Simulation summary

When the reaction Na-O + NH3 → Na-NH2 + H-O of one molecule with one Na-O bond in Na2Si2O5 with an amorphous structure (a single bond of length 2.27 Å selected for low TS energy, target Na bound to 4 O, departing O bound to 1 Si plus 3 Na at 88°, 120° and 139° from the bond) is calculated with r2SCAN on r2SCAN+rVV10 geometries (remark: barely checked against measurements; a learned potential made the glass; other bonds change too; probably about 0.2 eV too low, to judge by coupled cluster on molecules; the search is unsure in glasses with a metal; a higher saddle may lie on the way), the transition-state energy above the molecule's lowest state beside the bond is 1.21 eV.